Computed values

| formula | space group | case | theory | calculated band gap [eV] |
|---|---|---|---|---|
| FeAuF6 | R-3, no. 148 | biaxially strained by -0.8% in the (10-10) plane | DFT (PBEsol) | 0.30 |
| Ca3Zn3BiSb2H3 | R3, no. 146 | - | hybrid DFT (HSE06) | 1.41 |
| LuBrI2 | P21/m | -0.75% biaxial strain in the (010) plane | DFT (r2SCAN) | 2.89 |
| hexagonal zirconium(II) oxide | P-62m, no. 189 | +1.6% strain along [1-100], no Poisson relaxation | DFT (r2SCAN) | 0.00 |